First-principles data

uncovered (100) face of copper, surface Cu atom (bonded to H and 8 Cu, and to Si of the adsorbate; 0.1 Å above the adsorbate-free surface's top heavy atom) beside reacted SiHCl3 (split into Cl2HSi (on Cu) and Cl (on Cu)), surface coverage 0.99 nm⁻² by r2SCAN+rVV10 (remark: other products may be lower) -> Cu–H bond length 1.67 Å, smallest bonded Cu–Cu distance 2.49 Å, max. Cu-Cu bond distance 2.65 Å, bond length between surface Cu and adsorbate Si 2.39 Å